Q: What does r²SCAN+rVV10 give for K3TlSnO2F4 [Aea2]?
A: The crystallographic density Dx is 4.75 g/cm^3, the formation energy with respect to competing phases is 68 meV atom⁻¹ and the atomisation energy per atom is 4.05 eV atom⁻¹.